MoCp2Cl2 adsorbed on Mo(110) precovered with 6.8 Cl per nm² (1.75 nm² cell) was studied in rev-vdW-DF2 (remark: an adsorbed state may be short-lived), where its q_Bader(ads) equals -0.22 e, its adsorbate-induced work function change equals -1.26 eV and its highest adsorbate normal-mode frequency (harmonic approximation) equals 3172 1/cm.

Within r²SCAN ΔSCF on r²SCAN+rVV10 geometries, a B atom (in BCl2; bonded to 2 Cl, and to C of the surface) of reacted BCl3 (split into BCl2 (on C and Si) and Cl (on Si)) on bare 4H-polytype SiC(11-20) (coverage 0.93 per nm²) (remark: not checked against measurements; other products may be lower; less sure, as electrons probably drifted into a level that the hole pulls down) is found to have a B 1s CLS relative to B coordinated to 3 Cl in an isolated BCl3 molecule of -3.00 eV and a final-state effect on the B 1s core-electron binding energy shift from B bonded to 3 Cl in gaseous BCl3 of -3.02 eV.

Within r²SCAN+rVV10, the reaction N-AlMe(OiPr)* + N2H4 → N-Al(OiPr)(NHNH2)* + CH4 (co-reactant's ligand exchange; following N-H* + AlMe2(OiPr) → N-AlMe(OiPr)* + CH4; the grafted Al is bonded to one N and two NH2 of the surface) on β-Si3N4(0001) (NH2: 6.0/nm², NH: 6.0/nm²) (1.50 nm² cell) is found to have a length of the newly formed Al–N bond in the product of 1.87 angstrom and a length of the newly formed H–N bond in the product of 1.02 angstrom.

Within rev-vdW-DF2, Ru(EtCp)2 adsorbed on Al-terminated RuAl(100) precovered with 2.5 CH3 per nm² (1.61 nm² cell) is found to have a maximum C-C bond length within the adsorbate of 1.53 angstrom and a longest Ru–C bond in the adsorbed species of 2.20 angstrom.